Calculated properties

crystal, space group, system, theory, remark, result
"Si0.5Ge0.5(100)-(2×1), with one Cl on each dimer atom", -, "etch step (*Ge)(*Si)GeCl2 + Cl(g) → (*Ge)GeCl3 + *Si• (Cl• breaking the Ge-Si back bond, from the Ge side; once the site has reacted with 1 Cl2), at a site where one Ge atom starts bonded to Cl at 2.18, Cl at 2.27, Si at 2.44, Ge at 2.53 Å, 1.22 nm² cell", r2SCAN+rVV10, not checked against measurements; includes the strain of a crowded layer; one random arrangement of the alloy; without the halogen atom's spin-orbit coupling, "adsorption energy of the reactant in the initial state, negative when bound -0.43 eV"
cubic Ga3AlP4, "P-43m, no. 215", "As-on-Al substitution (AsAl), atomically ordered alloy", hybrid DFT (HSE06), -, (2+/+) charge transition level above the VBM 0.94 eV; (2+/+) charge transition level below the CBM 1.35 eV; (+/0) charge transition level above the VBM 1.36 eV; (+/0) charge transition level below the CBM 0.93 eV